Calculated properties

perturbation theory (r2SCAN) predicts that In3SbTe3 (R3m) (temperature: 300, bands: hse06, carriers: holes, doping: 19) has a clamped-ion permittivity ε_∞ used for AMSET transport calculations of 10.8.